Computed values

| formula | symmetry | case | functional | remark | net moment [μB/atom] | experiment |
|---|---|---|---|---|---|---|
| NiFeB$_{2}$ | I$\bar{4}$m2, #119 | -4.5% equibiaxial strain in (110), other strain components zero | PBEsol | - | 0.18 | - |
| Cr4SeTe3 | P4mm | - | PBE+D3(BJ) | not the ground state | 0.17 | - |
| Mn6GaBi | P-6m2 | - | LDA | - | 0.98 | - |
| MnHfSr$_{2}$O$_{6}$ | P4/mmm, #123 | -3% strain applied along the [001] axis | TPSS | not the ground state | 0.30 | - |
| Ni$_{2}$PtCo | C2/m, #12 | - | LAK | - | 1.01 | - |
| L12 GaFe$_{3}$ | - | -1.5% strain applied along the [001] axis | PBEsol | - | 1.74 | - |
| Nb$_{2}$TaCrN$_{4}$ | R$\bar{3}$m, #166 | in the TiTaNb$_{2}$N$_{4}$ lattice | LDA | - | 0.28 | - |
| FeRuBi$_{2}$O$_{6}$ | R3, #146 | +0.8% strain applied along the [0001] axis | r2SCAN | - | 0.60 | - |
| MnNiSb | I$\bar{4}$m2, #119 | - | LDA | not the ground state | 0.00 | MnNiSb (C1b, F-43m): saturation moment per atom 1.28 μB |
| Ni$_{9}$FeMn$_{2}$ | Cmmm, #65 | - | PBEsol | - | 1.22 | - |
| Bi2FeAlO6 | C2/m | - | SCAN | doubtful | 0.47 | - |
| PdCo$_{2}$ | P$\bar{3}$m1, #164 | - | PBE | - | 1.24 | - |
| ZrFe4Al8 | I4/mmm | spins alternating (101) planes | PBEsol | - | 0.00 | - |
| MoWNi$_{2}$O$_{8}$ | C2/m, #12 | - | r2SCAN | - | 0.33 | - |
| NiKNaF$_{4}$ | I4mm, #107 | (001) biaxial strain, ε = -1.2% | PBEsol | - | 0.29 | - |
| AlNiCo | I4mm, #107 | - | PBEsol | - | 0.24 | - |
| Cr$_{2}$GaCuSe$_{6}$ | R3, #146 | -0.5% strain applied along the [0001] axis | HSEsol | - | 0.45 | - |
| low-temperature 4H-MnSrO$_{3}$ | - | (001) biaxial strain, ε = -1.5% | PBEsol | not the ground state | 0.60 | - |
| NiPS$_{3}$ | - | 2D form | LDA | not the ground state | 0.00 | - |
| Bi$_{2}$AuNiMn$_{2}$ | R3m, #160 | - | LAK | - | 1.51 | - |
| MnSe | P6$_{3}$/mmc, #194 | - | PBE+rVV10L | not the ground state | 2.10 | - |
| Mn$_{6}$Sr$_{3}$Si$_{2}$ | I$\bar{4}$2m, #121 | - | PBE | - | 0.00 | - |
| AlGaLuGdO$_{6}$ | Cm, #8 | in the LuInGaAlO$_{6}$ lattice | PBE | - | 0.70 | - |
| Mo$_{2}$VS$_{3}$Se$_{3}$ | P3m1, #156 | - | optB88-vdW | - | 0.09 | - |
| NaLiFe2F6 | Amm2 | +2% uniaxial strain along [001] | PBEsol | - | 0.80 | - |
| Ni$_{2}$CdGeO$_{5}$ | P4/nmm, #129 | - | PBE+U | - | 0.00 | - |
| NbMn2Al | Fm-3m | +0.5% biaxial strain in the (001) plane | LDA | - | 0.49 | - |
| CrSiTe$_{3}$ | - | 2D form, biaxial in-plane strain ε = +1% | HSE06 | - | 0.60 | - |
| NiPdPtFe | Pmmm, #47 | (001) biaxial strain, ε = -3.6% | PBEsol | - | 1.18 | - |
| monoclinic V$_{2}$MnO$_{6}$ | - | (010) biaxial strain, ε = -1% | PBEsol | - | 0.55 | - |
| VNb$_{3}$Se$_{6}$ | P6$_{3}$22, #182 | +0.75% strain applied along the [1$\bar{1}$00] axis | PBEsol | - | 0.20 | - |
| MgCdCo4O6 | P3m1 | +1.5% biaxial strain in the (0001) plane | PBE | - | 1.00 | - |